- hydroxylated α-Al2O3(0001), with 15.3 bridging OH per nm², reaction O-H* + Sb(OEt)3 → O-Sb(OEt)2* + EtOH (first ligand exchange), 1.37 nm² cell: ωB97M-V//r2SCAN+rVV10 (remark: not checked against measurements) adsorption energy before reaction, E(adsorbed) − E(separated) -1.30 eV, reaction energy ΔE, separated reactants → separated products -0.64 eV, reaction energy at the most stable site found, from separated reactants to separated products -1.03 eV, pre-desorption reaction energy, from separated reactants to adsorbed products -0.54 eV, desorption energy of the gas-phase product -0.10 eV